DFT results

Calculations on Hf2Zr3N5 in Immm with PBE (remark: doubtful: it includes the strain energy of another functional's geometry) yield an energy of formation of -1.80 eV per atom. Calculations on SiGe2S6 in C2 with PBEsol yield an energy of formation of -0.36 eV per atom. Calculations on ordered In0.8Ga0.2Sb0.8As0.2 in Imm2 with SevenNet-0 (machine-learned potential) yield an energy of formation of -0.13 eV per atom. With PBEsol, we obtain for LuInO3 in R-3 an energy of formation of -2.61 eV per atom. Calculations on RuIr3Si8 in Cmmm with PW91 (remark: doubtful: it includes the strain energy of another functional's geometry) yield an energy of formation of -0.39 eV per atom. Calculations on NiCr2Se4 in Fd-3m with PBE (remark: doubtful) yield an energy of formation of -0.46 eV per atom. Calculations on Hf2CN in P-3m1 with r²SCAN (remark: doubtful: it includes the strain energy of another functional's geometry) yield an energy of formation of -1.37 eV per atom. Calculations on Hf2VC3 in Immm with PET-OMat-S (machine-learned potential) yield an energy of formation of -0.73 eV per atom. With SevenNet-l3i5 (machine-learned potential), we obtain for Zn2AsBr in P2 an energy of formation of -0.36 eV per atom. With PET-OMat-S (machine-learned potential), we obtain for TaNb3N4 in Pmm2 an energy of formation of -1.16 eV per atom. With vdW-DF-C09, we obtain for Hf3TiC2N2 in P4mm (remark: doubtful: it includes the strain energy of another functional's geometry) an energy of formation of -1.65 eV per atom. Calculations on ordered CoTa2.5Nb0.5S6 in P321 with PBEsol yield an energy of formation of -1.11 eV per atom. With LDA, we obtain for IrRhO4 in Cmmm (remark: doubtful: it includes the strain energy of another functional's geometry) an energy of formation of -1.16 eV per atom. Calculations on ordered ZnSn0.5Si0.25Ge0.25N2 in P1 with PBE+D3(BJ) yield an energy of formation of -0.29 eV per atom. With r²SCAN, we obtain for a sheet of orthorhombic palladium disulfide in Pbca (1 layer) (remark: doubtful: it includes the strain energy of another functional's geometry) an energy of formation of -0.32 eV per atom. Calculations on ordered In0.25Ga0.75Se0.625S0.375 in P3m1 with PBE+D3(BJ) yield an energy of formation of -0.56 eV per atom. Calculations on HfO2 (hafnium(IV) oxide) in Pca2_1 with rSCAN (remark: doubtful: it includes the strain energy of another functional's geometry) yield an energy of formation of -3.93 eV per atom. When HfO2 (phase not stated) is measured, the formation enthalpy is -1110 kJ/mol. With r2SCAN+rVV10, we obtain for Hf2TiC3 in I4/mmm an energy of formation of -1.07 eV per atom. Calculations on Ba3Sr3PbSnO2 in P-4m2 with PBE (remark: doubtful: it includes the strain energy of another functional's geometry) yield an energy of formation of -1.38 eV per atom. Calculations on ordered Al0.125In0.25Ga0.625As in I-4m2 with PET-MAD-S 1.6 (machine-learned potential) yield an energy of formation of -0.43 eV per atom. Calculations on NiAs-type vanadium monophosphide with MACE-MPA-0 (machine-learned potential) yield an energy of formation of -0.82 eV per atom. In experiments on VP (P63/mmc), the formation enthalpy is -255.2 kJ/mol (298 K, relative to red phosphorus). With r²SCAN, we obtain for ordered Pt2Ge0.25Si0.75 in C2/m an energy of formation of -0.69 eV per atom. Calculations on 3R-MoSSe in R3m with LDA (remark: doubtful: it includes the strain energy of another functional's geometry) yield an energy of formation of -0.90 eV per atom. With r2SCAN+D3(BJ), we obtain for LiBi8InTe14 in P2/m (remark: doubtful: it includes the strain energy of another functional's geometry) an energy of formation of -0.32 eV per atom.